According to DFT (r2SCAN), ZnIn2N [Cmcm, No. 63] ([100] axis strained uniaxially by +1.5%) has a cell volume per atom of 17 Å³ per atom.

According to MS-B86bl, Ni3PdTi2HfSb4 [Pm, No. 6] has a cell volume per atom of 18 Å³ per atom.

According to MACE-MPA-0 (machine-learned potential), Pt2Li7 [P-31m, No. 162] has a bulk modulus B of 37 GPa.

At the DFT-PBEsol level, Sn4V [I-42m, No. 121] ([100] axis strained uniaxially by +1%) shows a DOS near EF (about ±0.4 eV) of 0.624 states/eV per atom, a total energy per atom referenced to zero strain of 0.436 meV/atom and a uniaxial stress (tension positive) of 0.414 GPa.

According to DFT (r2SCAN), RuTiSb2O8 [Amm2, No. 38] has a cell volume per atom of 13 Å³ per atom.

According to r2SCAN+D3(BJ), C6H2I4 [P21/c, No. 14] has a calculated energy band gap of 2.7 eV.

At the SevenNet-l3i5 (machine-learned potential) level, PdTl2F5 [P4/mmm] shows a cell volume per atom of 20 Å³ per atom.

According to AM05, VRuCoNi [Pmmm] has a heat of formation of -0.2 eV atom⁻¹.